Simulation summary

We ran DFT-HSE06 on BiRuO5 (P1, #1) (remark: without spin-orbit coupling) and found that its minimum vertical separation between the two lowest conduction bands near the CBM (HSE06, up to 5 eV) is 0.20 eV and its average in-plane electron effective mass (HSE06) is 1.31 m_e.
We ran DFT-r2SCAN on the Sc6Pd5(011) surface (Immm, #71) and found that its work function is 3.16 eV.
We ran DFT-r2SCAN on Mg6Pd (Cmcm, #63) and found that its magnetic moment is 0.00 Bohr magnetons per atom.
When La5SiTe4 (I4/m, #87) is calculated with Ziman's formula (on r2SCAN's electron-phonon coupling, with PBEsol's spin-orbit correction), the temperature coefficient of resistivity (TCR) due to electron-phonon scattering at room temperature is 0.349 % per K.
We ran DFT-r2SCAN on TbCoSi3 (I4mm, #107) and found that its rigidity modulus is 79 GPa and its Young's modulus is 197 GPa.
We ran DFT-r2SCAN on FeSi3 (P21/m, #11) and found that its ρ_calc is 4.27 g cm⁻³, its energy above the convex hull of competing phases is 127 meV atom⁻¹, its cohesive energy Ec is 4.75 eV atom⁻¹ and its total density of states (TDOS) at EF is 0.13 per eV per atom.
When Cu3TaTe2Se2 (Cmm2, #35) is calculated with DFT-r2SCAN, the ΔHf is -0.46 eV atom⁻¹.
We ran r2SCAN+rVV10 on PbS2 (R-3m) and found that its ΔHf is -0.09 eV atom⁻¹.
When Sc3Sb2Se (P-3m1, #164) is calculated with DFT-r2SCAN, the atomic volume is 23.7 Å^3/atom.
We ran r2SCAN+rVV10 on Dy4Hg5Zn2 (P2/m) and found that its bulk modulus B0 is 75 GPa.
When ScNiBC (P4/nmm) is calculated with DFT-PBEsol, the bulk modulus B0 is 189 GPa.
When Sc9Al3O2 (P-3m1, #164) is calculated with DFT-r2SCAN, the bulk modulus B0 is 91 GPa.
When AgBe2AlTe4 (I-42m, #121) is calculated with r2SCAN+rVV10, the r2SCAN-BTE κl ∥ a at room temperature is 7.20 W/mK, the lattice thermal conductivity along the b axis at room temperature (BTE, r2SCAN) is 7.20 W/mK, the c-axis lattice thermal conductivity at room temperature from the Boltzmann transport equation with r2SCAN is 5.86 W/mK, the phonon mean free path at which the normalized cumulative κL reaches 0.5 (BTE with r2SCAN, T = 300 K) is 124.8 nm, the lattice contribution to the thermal conductivity at room temperature (directional average, single isotope per element, r2SCAN + BTE) is 6.92 W/mK and the proportion of heat-carrying phonon scattering due to four-phonon interactions in an r2SCAN BTE calculation at room temperature is 14.0 %.
When WNiB2 (Pnma, #62) is calculated with DFT-r2SCAN, the rigidity modulus is 169 GPa and the Young's modulus is 432 GPa.
We ran r2SCAN+rVV10 on Mg4CdSe5 (R3m) and found that its magnetic moment is 0.00 Bohr magnetons per atom.
We ran Boltzmann equation in r2SCAN+rVV10 on GeAsSe (Pnna, #52) and found that its r2SCAN BTE coherent share of κ_lat at room temperature is 3.00 %, its κL,max/κL,min at room temperature (r2SCAN, BTE) is 6.57, its minimum over directions of the lattice thermal conductivity κl at room temperature from r2SCAN Boltzmann transport is 0.80 W/mK, its ⟨Γ/ω⟩ (phonon BTE, r2SCAN, 300 K) is 0.80 % and its lattice thermal conductivity (κxx + κyy + κzz)/3 at room temperature (r2SCAN, BTE) is 3.62 W/mK.
When brownmillerite Sr2ScGaO5 (temperature: 300, mass of: Ga, mass: 300.0) is calculated with Boltzmann equation in r2SCAN, with Ga's mass set to 300, the share of κ_lat due to interband phonon tunnelling at room temperature (r2SCAN, Boltzmann equation, mass substitution on one element) is 16.15 %, the Γ_4ph/Γ_total of heat-carrying phonons at room temperature (r2SCAN, BTE, mass of one element changed) is 9.1 %, the mean free path Λ50 at which the normalized cumulative κ_lat reaches 0.5 (r²SCAN BTE, one element's mass modified, T = 300 K) is 30.0 nm, the BTE-calculated LTC along the a axis at room temperature using r2SCAN with one element assigned a different mass is 2.69 W/mK, the κl,b (300 K, BTE, r2SCAN, mass substitution on one element) is 2.95 W/mK and the r²SCAN Boltzmann transport lattice thermal conductivity κ_lat along c at room temperature with an artificial mass for one element is 2.97 W/mK.
When Li2GeO3 (lithium metagermanate) (Cmc21, #36) is calculated with DFT-HSE06, the magnetic moment is 0.00 Bohr magnetons per atom.
We ran DFT-r2SCAN on Y3Ir2In3 (P-62m, #189) and found that its hyperbolic window width ΔE is 0.00 eV, its chroma is 6, its CIE L* is 80, its a* (redness/greenness) is 0.00, its CIELAB b* is 6 and its minimum plasma energy over polarizations is 3.38 eV.
We ran r2SCAN+rVV10 on the (001) surface of Sn4SeS3 (P-1) and found that its ionization potential (IP) is 4.61 eV.
We ran DFT-r2SCAN on the (0001) surface of TbNi2Ir3 (P6/mmm) (no spin) and found that its surface formation energy is 2.51 J/m2.
When InGaO3 II is calculated with r2SCAN+rVV10, the splitting between the lowest and next conduction bands at the conduction band minimum is 2.38 eV, the smallest energy separation to the next band among states near the valence band maximum is 0.02 eV, the mh* along the lightest direction is 1.50 m_e, the mh* along the heaviest direction is 4.08 m_e, the depth of the highest opposite-spin valence state below the valence band maximum is 0.00 eV and the splitting between the top two valence bands at the VBM is 0.30 eV.
We ran DFT-r2SCAN on Mg3(BO3)2 (magnesium orthoborate) (Pnnm, #58) and found that its κL along the highest-κ direction at room temperature (r2SCAN, BTE) is 13.63 W/mK.
When HgZnGe2As4 (I-4) (element: Hg) is calculated with r2SCAN+rVV10, harmonic, the r2SCAN frequency of the lowest optical mode at Γ (negative values denote imaginary frequencies) is 43 cm⁻¹, the maximum Γ-point phonon frequency ω_max (r²SCAN, no non-analytic term correction) is 274 cm⁻¹, the lowest r2SCAN vibrational frequency among modes that double the unit cell (negative for an imaginary mode) is 34 cm⁻¹, the softest unstable phonon frequency calculated with the r2SCAN functional (negative, or 0 if there is none) is 0 cm⁻¹, the highest r2SCAN phonon frequency is 276 cm⁻¹ and the avg. phonon freq. (DFT, r2SCAN) is 163 cm⁻¹.
When the HoIn3(211) surface (Pm-3m, #221) is calculated with DFT-r2SCAN, the surface formation energy is 0.85 J/m2.
When CdSnGeSbP (P1, #1) (element: Cd) is calculated with r2SCAN, harmonic, the r2SCAN frequency of the lowest optical mode at Γ (negative values denote imaginary frequencies) is 37 cm⁻¹, the maximum Γ-point phonon frequency ω_max (r²SCAN, no non-analytic term correction) is 304 cm⁻¹, the highest r2SCAN phonon frequency is 314 cm⁻¹, the avg. phonon freq. (DFT, r2SCAN) is 144 cm⁻¹, the first phonon band gap edge ratio from r2SCAN (upper/lower, 1 when there is no gap) is 1.08 and the phonon zero-point energy computed with the r2SCAN functional is 26.8 meV atom⁻¹.
When NaCaBiF6 (P3, #143) is calculated with DFT-r2SCAN, the rigidity modulus is 41 GPa and the Young's modulus is 105 GPa.
When Mn3Fe4V6O24 (P-1, #2) is calculated with r2SCAN+U+rVV10 with the gap of HSE06, with independent particles, the extinction coefficient κ of the film at a wavelength of 365 nm is 0.25 and the Re(ñ) of the film at 365 nm is 2.60.
We ran TASK on Sr5Mo2N7 (P-1, #2) and found that its TASK-calculated energy separation between the lowest direct gap and the fundamental gap is 0.00 eV.
We ran r2SCAN+rVV10 on Li2CdGeO4 (Pmn21) and found that its bulk modulus B0 is 86 GPa.
We ran r2SCAN+rVV10 on ZrSe3 (zirconium triselenide) (P21/m, #11) and found that its κL along the highest-κ direction at room temperature (r2SCAN, BTE) is 7.98 W/mK.
We ran r2SCAN, of the electrons alone, at long wavelengths on AgInSnSe4 (I-4, #82) and found that its birefringence Δn is 0.017 and its RI is 2.805.